crystal; space group; system; method; result
Sr2SnS3; C2/c; (001) surface, 4.0 Å film; HSEsol; calculated energy band gap 1.54 eV
MoRuIrO6; P3m1; -; DFT (r2SCAN); "lattice parameter along the a axis 3.481 Å; c-axis lattice parameter 8.306 Å"